{"formula": "P-3m1 CaI2(0001) on R-3m Ca2AsI(0001)", "xc": "r2SCAN+rVV10 with HSE06 band edges", "valence offset (film less substrate) [eV]": -1.69, "conduction offset (film less substrate) [eV]": 0.480}
{"formula": "AgScO₂ (011̄2)/SrTiO₃ (110) junction", "xc": "r2SCAN+rVV10 with HSE06 band edges", "valence offset (film less substrate) [eV]": 0.909, "conduction offset (film less substrate) [eV]": 1.10}